gas-phase reaction Ru(chd)(CO)2 + Si(OOH)(OSiH3)3 → RuH(OOSi(OSiH3)3)(chd)(CO)2, second reactant: a molecular model of a hydroperoxide; surface modeled: silica; chd: 1,3-cyclohexadiene by r²SCAN-D4//ωB97X-D3(BJ) (remark: not checked against measurements) → enthalpic barrier at 298 K from infinitely separated reactants along the singlet reaction path 31.9 kJ mol⁻¹
a-InGaZnO$_4$ at a low density of 5.24 g/cm³, O atom (neighbours Ga at 1.87 Å (which has 4 O), Zn at 1.90 Å (4 O), Zn at 1.91 Å (4 O)), defect-free, quenched sample 4, 1 eV broadening, energy scale calibrated to ZnO's measured peak by LAK with a full core hole on r²SCAN geometries (remark: such values missed their lab check; a learned potential made the glass) → O K-edge XANES onset energy at σ = 0.25 Mb 531.98 eV, absorption-weighted mean photon energy ⟨E⟩ at the O K edge from 528 to 548 eV 538.56 eV, location of the 1st of 4 maxima in the O K-edge absorption cross-section 534.8 eV, O K-edge absorption peak energy (2nd of 4 peaks) 536.6 eV, position of the 3rd of 4 oxygen K-edge X-ray absorption peaks 541.3 eV, O K-edge XANES peak energy (peak 4 of 4) 547.1 eV
Ta [Im-3m], free-standing [111] NW (diameter 1.24 nm), 19 atoms per repeat, 300 K, current along the wire by RPBE on rescaled r²SCAN geometries (remark: not checked against measurements; functionals differ widely on its moments) → Sharvin conductance at a Fermi-level offset of -0.2 eV 12.8 G₀, Sharvin conductance at a Fermi-level offset of -0.1 eV 14.7 G₀, Sharvin conductance at a Fermi-level offset of +0.1 eV 14.4 G₀, Sharvin conductance at a Fermi-level offset of +0.2 eV 12.2 G₀
N_O substitution in the Ti$_3$AlC(001)/amorphous HfO$_2$/Ti$_3$AlC(001) sandwich, 8.8 Å from the electrode's outer plane at interface 1, in the amorphous HfO2, at a site bonded to 3 Hf, 7.2×10¹³ per cm² by LAK (remark: one site in one model; includes a wider rearrangement of the stack; not checked against measurements) → ΔE$_f$ at the gate-electrode Fermi level, N$_2$ and O$_2$ molecules as references 2.96 eV
amorphous TiO$_2$ film surface with an areal OH density of 4.1/nm², reaction C4H9S* + H2 → BuSH + H* at a full inhibitor layer of butanethiol (bound by BuSH + OH* → C4H9S* + H2O; 2.7 per nm²), 1.46 nm² cell, gas at 10 Pa by transition-state theory on HSE06-D3(BJ)//r²SCAN+rVV10 (remark: r2SCAN+rVV10 missed its lab check on layers' densities and losses; one patch of a glass that a learned potential made; the loss may only thin the layer) → base-10 logarithm of the per-site net rate in s⁻¹ at 150 °C, assuming no competing reactions -13.6, base-10 logarithm of the per-site net rate in s⁻¹ at 250 °C, assuming no competing reactions -9.5, base-10 logarithm of the per-site net rate in s⁻¹ at 350 °C, assuming no competing reactions -6.8, base-10 logarithm of the per-site net rate in s⁻¹ at 450 °C, assuming no competing reactions -4.9
diamond cubic Si [Fd-3m], C on Si's site next to interstitial Cr, charge 0, spin 2, about Cs symmetry, nucleus: Si with 4 Si at 2.36 Å, 3.3 Å from the atom with the most spin by HSE06 hybrid DFT (remark: the isotropic part lacks core polarization) → ²⁹Si Fermi contact term -8.49 MHz, axial component b of the ²⁹Si hyperfine tensor (A∥ = a + 2b) 0.35 MHz
(OH + H)/Si$_{0.5}$Ge$_{0.5}$(100) (Si–OH and Ge–H on each dimer, alternate sides of the row), O atom (in CO2; bonded to C; accepting an H bond from O) of reacted CO2 (inserted into a surface Ge-Si bond), coverage 0.82 per nm² by r²SCAN ΔSCF on r²SCAN+rVV10 geometries (remark: one random arrangement of the alloy; other products may be lower; less sure, as electrons probably drifted into a level that the hole pulls down) → O 1s BE (vs. E$_{vac}$ of the adsorbate-free surface, one-point calibration to experiment) 535.91 eV
amorphous mixed oxide of indium, gallium and zinc in the atomic proportions 2:1:2, In atom (neighbours O at 2.04, 2.14, 2.14, 2.27 and 2.29 Å; nearest metal In at 3.28 Å; 2.6 Å from the defect) at an O vacancy (charge +1; the missing O was bonded to 2 In, 1 Ga and 1 Zn; nearest metals Zn at 1.9 Å, In at 2.2 Å, Ga at 2.4 Å, In at 2.6 Å and Zn at 3.1 Å) by HSE06 on r²SCAN geometries (remark: a learned potential made the glass; it may ionize in a larger cell; this form is never the stable one in HSE06) → s-like net spin within the atom's PAW radius 0.010 electrons, p-projected spin density integrated over the atomic PAW sphere 0.004 electrons, l = 2 spin population in the atom's PAW augmentation sphere 0.002 electrons